DFT results

formula, symmetry, case, theory, result
WC-type zirconium monotelluride (11-20), -, 7.6 Å film, PBE, avg. NN distance rNN 2.877 Å; slab thickness between the outermost nuclei 6.390 Å; shortest nearest-neighbor distance 2.843 Å
NbSnS₄ (niobium tin sulfide), P2/m, "atomically thin sheet, 4 layers", PBE+D3(BJ), avg. NN distance rNN 2.484 Å; geometric thickness (center to center of the outermost atoms) 19.76 Å; mean layer spacing 5.604 Å
Ti₂CN (11-20), R-3m, 7.5 Å film, LDA, avg. NN distance rNN 2.029 Å; slab thickness between the outermost nuclei 6.012 Å; shortest nearest-neighbor distance 1.971 Å
Ti₂CrN₃ (titanium chromium nitride), P-3m1, "(10-10) slab, 10.3 Å film", PBEsol, avg. NN distance rNN 1.957 Å; slab thickness between the outermost nuclei 9.195 Å; shortest nearest-neighbor distance 1.770 Å